DFT-r2SCAN predicts that LiNi2Ga3 (111) in P4/mmm (NSP calculation) has a work function of 4.13 eV.

DFT-HSE06 predicts that Hf3GeO8 in I-42m has a calculated minimum direct energy gap of 6.57 eV, a crystallographic density Dx of 9.44 g cm⁻³ and a signed distance to the hull of all other phases (positive above) of 16 meV per atom.

DFT-r2SCAN gives Sc2Hf2GeSe8 in C2/m a total magnetic moment per atom of 0.00 μB per atom.

r2SCAN+rVV10 predicts that Sn4TeS3 in R3 has a total magnetic moment per atom of 0.00 μB per atom.

r2SCAN+D4 gives Sb2As2OSe2S3 in P2_1 a calculated minimum direct energy gap of 2.13 eV.

DFT-r2SCAN gives Cd4Ta2O9 (0001) in P-3c1 an ionization potential of 5.75 eV.

DFT-r2SCAN gives Y2Sc4WN8 in C2/m a shear modulus G of 135 GPa and a Young's modulus E of 326 GPa.

DFT-r2SCAN predicts that Na2Ba3HgAs2S2 in P-3m1 has a ΔEf of -1.40 eV/atom.

r2SCAN+U+rVV10 predicts that CuCrO4 in P-1 has a maximum magnetic moment on an individual atom of 0.69 μ_B, a saturation magnetic polarisation Js of 0.00 T and a FM stabilisation energy against the most favourable competing order of -25.4 meV per magnetic atom.

DFT-HSE06 gives La4O4Se3 in Amm2 a ΔEf of -3.01 eV/atom.

DFT-r2SCAN gives thorium pyrophosphate (ThP2O7) in Cmcm a total magnetic moment per atom of 0.00 μB per atom.

DFT-r2SCAN predicts that Ag2Hg2SiSe3S2 in Cc has a total magnetic moment per atom of 0.00 μB per atom.

DFT-r2SCAN predicts that Ni6IrCu in P4/nmm has a V/N of 11.2 Å^3/atom.

DFT-r2SCAN gives Ca3Cu4MgN4 in P-4m2 a ΔEf of -0.59 eV/atom.

DFT-r2SCAN gives Mn8Pt7Si (100) in I4/mmm a surface energy γ of 1.80 J/m^2.

r2SCAN+rVV10 gives RbCuTe in P6_3/mmc a V/N of 30.2 Å^3/atom.

r2SCAN+rVV10 gives Ba2AgAs in R-3m a ΔEf of -0.80 eV/atom.

DFT-r2SCAN predicts that HfMnB4 in Cmmm has a bulk modulus K of 238 GPa.

r2SCAN+rVV10 predicts that AlBO3 in C2/c has a ΔEf of -2.97 eV/atom.

DFT-HSE06 gives Mg2SeS in P-6m2 a calculated energy gap of 3.46 eV.

r2SCAN+rVV10 gives In7Te8I5 in P1 a ΔEf of -0.48 eV/atom.

DFT-r2SCAN gives TmIrGa (210) in Pnma (remark: on (210), nearest to Ir) a DFT-r2SCAN energy of side-by-side CH4 dissociation products of 0.04 eV.

DFT-r2SCAN predicts that strontium gallate (SrGa2O4) in Fd-3m has a crystallographic density Dx of 5.50 g cm⁻³ and an atomisation energy per atom of 4.92 eV/atom.

DFT-HSE06 gives cadmium chloride hydroxide (Cd(OH)Cl) in P-3m1 a calculated minimum direct energy gap of 3.46 eV and a calculated electronic band gap Eg with SOC included of 3.43 eV.

DFT-r2SCAN predicts that Ca17CuMo5ReO36 (1-20) in P1 has a surface energy γ of 0.96 J/m^2.

r2SCAN+rVV10 gives Ba40MoGeBi14O16 in I4/mmm a crystallographic density Dx of 6.02 g cm⁻³, a signed distance to the hull of all other phases (positive above) of 108 meV per atom, an atomisation energy per atom of 4.31 eV/atom and a DOS(EF) of 0.00 per eV per atom.

DFT-r2SCAN gives CrB-type niobium monoboride (131) in Cmcm a work function of 3.50 eV. In experiments on NbB (Cmcm), the work function is 3.61 eV (298 K).

r2SCAN+rVV10 gives Ba4Bi2Te (103) in I-42d (remark: may be polar) a surface energy γ of 0.65 J/m^2.

r2SCAN+rVV10 predicts that the (010) surface of Bi2OF4 in C2/c has a surface energy γ of 0.54 J/m^2.

DFT-HSE06 predicts that CsMgSiTe3 in P2_1/c has a calculated energy gap of 2.75 eV.

DFT (LDA) gives Cr4Co2IrPt in Pmmn a calculated energy gap of 0.00 eV.

DFT-r2SCAN predicts that Fe7Ni8Si8 in F-43m has a ΔEf of -0.14 eV/atom.